Calculated properties

1. triclinic Rb4GeTcS6 in #1: r2SCAN+rVV10 shifted to the HSE06 gap theoretical onset above band gap 0.05 eV, onset of direct absorption at 10 per μm 2.57 eV, direct absorption at 589 nm 3.6 per μm, efficiency of an ideal solar cell 0.5 μm thick by direct absorption 18.9 %
2. triclinic Li2NpPuBr8 in #2: r2SCAN+rVV10 shifted to the HSE06 gap theoretical onset above band gap 0.07 eV, onset of direct absorption at 10 per μm 2.92 eV, direct absorption at 589 nm 0.00 per μm, efficiency of an ideal solar cell 0.5 μm thick by direct absorption 6.6 %
3. Y2GeTe4 in C2/m: r2SCAN+rVV10 shifted to the HSE06 gap theoretical onset above band gap 0.28 eV, onset of direct absorption at 10 per μm 2.01 eV, direct absorption at 589 nm 16 per μm, efficiency of an ideal solar cell 0.5 μm thick by direct absorption 24.4 %
4. Sc2TeS2 in Immm: r2SCAN+rVV10 shifted to the HSE06 gap theoretical onset above band gap 0.59 eV, onset of direct absorption at 10 per μm 2.27 eV, direct absorption at 589 nm 0.63 per μm, efficiency of an ideal solar cell 0.5 μm thick by direct absorption 13.6 %
5. triclinic Cr8O21 in #2: r2SCAN+U shifted to the HSE06 gap theoretical onset above band gap 0.09 eV, onset of direct absorption at 10 per μm 3.28 eV, direct absorption at 589 nm 0.00 per μm, efficiency of an ideal solar cell 0.5 μm thick by direct absorption 7.9 %
6. triclinic Rb2NbSe3 in #2: r2SCAN+rVV10 shifted to the HSE06 gap theoretical onset above band gap 0.15 eV, onset of direct absorption at 10 per μm 3.14 eV, direct absorption at 589 nm 3.1 per μm, efficiency of an ideal solar cell 0.5 μm thick by direct absorption 18.6 %
7. MnTh2Se5 in C2/c: r2SCAN+rVV10 shifted to the HSE06 gap theoretical onset above band gap 0.64 eV, onset of direct absorption at 10 per μm 2.90 eV, direct absorption at 589 nm 0.00 per μm, efficiency of an ideal solar cell 0.5 μm thick by direct absorption 10.0 %
8. monoclinic SnGeI4 in #10: r2SCAN+rVV10 shifted to the HSE06 gap theoretical onset above band gap 0.29 eV, onset of direct absorption at 10 per μm 2.98 eV, direct absorption at 589 nm 0.00 per μm, efficiency of an ideal solar cell 0.5 μm thick by direct absorption 10.1 %